Calculated properties

clean W(110), surface W atom (bonded to 10 W, and to O of the adsorbate; 0.1 Å above the adsorbate-free surface's top heavy atom; one of 2 alike) beside intact adsorbed butanal, areal coverage of 0.88 per square nanometer by RPBE ΔSCF on r2SCAN+rVV10 geometries (remark: its lab check passed, but had no case like this) → W 4f7/2 core-level binding energy relative to EF (calibrated against one experimental peak) 31.38 eV, W 4f7/2 relative binding energy (substrate line set to zero) -0.01 eV
Ti(N(CH3)2)4 adsorbed on Si-terminated C54-TiSi2(111) precovered with 3.9 N(CH3)2 per nm², supercell area of 1.82 nm² by r2SCAN+rVV10//rev-vdW-DF2 (remark: the same calculation in rev-vdW-DF2 missed its lab check on clean surfaces; the search may have missed a lower arrangement of the layer) → energy of adsorption (negative = exothermic) -0.64 eV
an extra V atom in amorphous Ta50Si20N30, relaxed from the largest voids, mean over sites by DFT (r2SCAN) (remark: this method missed its lab check; a learned potential made the glass; single hops understate the barrier to diffusion) → smallest single-jump activation barrier 1.55 eV
abstraction Si(CH3)4(g) + Br(g) → Si(CH2)(CH3)3(g) + HBr(g) by CCSD(T)//ωB97X-D3(BJ) → enthalpy change of the reaction at 298 K 57.2 kJ/mol
interstitial O near the interface of Al2O3 on Ge(001), 0.1 Å into the amorphous Al2O3 from interface 2, the lower (001) face of Ge against Al2O3, bonded to 1 Al + 2 Ge at charge 0, bonded to 2 Ge at charge -2 by hybrid DFT (HSE06) (remark: one site in one model; its rebonding leaves an atom further out short of a bond; the defect moves or rebonds away from this site; this method missed its lab check) → isotropic 73Ge hyperfine splitting constant of the atom bearing the most spin density, in the -1 charge state -47.0 MHz
beta-trisilicon tetranitride, technetium substituting for silicon (TcSi), charge +2, spin 1/2, about Cs symmetry, nucleus: N with 2 Si at 1.78 to 1.81 Å and 1 Tc at 1.82 Å, 1.82 Å from the atom with the most spin, mean of 2 alike by hybrid DFT (HSE06) → p-orbital spin population in the atom's PAW sphere -0.010 electrons
interfacial diffusion of F at the Mo(110)/TiN(111) coincidence interface with Ti-terminated TiN, 14:13 heterointerface supercell, azimuthal angle 0.8°, misfit strain of 0.2% and -2.7% accommodated in TiN by DFT (r2SCAN) (remark: this method missed its lab check; an idealized interface) → E_segr vs the solute in its ground-state site in bulk Mo (<0 = bound) -3.04 eV
nickel disilicide (NiSi2) [Fm-3m, no. 225], vacancy-mediated migration of potassium, on the Si sublattice, in a pair with one Si vacancy by RPBE on r2SCAN geometries (remark: not checked against measurements; activation energies built on it missed their lab check) → 3D migration barrier 2.18 eV, energy of the highest solute–vacancy exchange transition state above the lowest-energy solute–vacancy pair 2.18 eV
F diffusion along the Σ5 (001) twist grain boundary in bcc Mo by DFT (r2SCAN) (remark: this method missed its lab check) → activation energy Q for diffusion parallel to [310], incl. any defect formation 0.70 eV, activation energy Q for diffusion parallel to [-130], incl. any defect formation 0.70 eV, change in diffusion activation energy from bulk to boundary (direction of lowest activation energy) 0.13 eV, effective boundary activation energy with segregation, Qgb + E_seg, minus the bulk activation energy (lowest-Q direction) -2.33 eV
pristine (10-10)-oriented slab of wurtzite-phase ZnO, Si atom (in Cl3Si; bonded to 3 Cl, and to O of the surface) of the adsorbed product of the step Si2Cl6 → SiCl3* + SiCl3* (SiCl3 = trichlorosilyl), areal coverage of 0.75 per square nanometer by r2SCAN on r2SCAN+rVV10 geometries (remark: the product may have lower forms) → Bader charge on Si in the ground state 2.98 e, atoms-in-molecules (AIM) charge on Si with the core vacancy present and its charge counted 2.62 e, Bader electron gain ΔN of the adsorbate in response to core ionization (overestimates the transferred charge) 0.31
α-cristobalite SiO2(101) with 4.9 single silanols per nm², band of the Hf-O stretch of OH bonded to Hf (the 3rd highest in wavenumber of 3 such; 2 modes per cell) at the reacting site after the step O-HfCl(OH)2* + H2O → O-Hf(OH)3* + HCl (earlier: HfCl4 binds at O-H and loses Cl as HCl, then H2O replaces the grafted group's Cl with OH, releasing HCl (twice)), 1.6 nm² cell by r2SCAN+rVV10 (remark: such values missed their lab check in r2SCAN+rVV10; the product may have lower forms; less sure, as it couples to atoms that were held) → lowest harmonic normal-mode frequency within the band 538 cm^-1, maximum harmonic wavenumber among the band's modes 560 cm^-1, harmonic frequency (E ⊥ surface) 539 cm^-1, harmonic wavenumber for an electric field parallel to the surface 553 cm^-1
ZnF2(110) with a single ZnF2 unit added, reaction Zn(OCH3)* + F* → ZnF(OCH3)(g) at the added Zn atom (originally bonded to 5 F), 1.65 nm² supercell by HSE06-D3(BJ)//r2SCAN+rVV10 (remark: not checked against measurements) → desorption energy (E_des) of the etch product 2.44 eV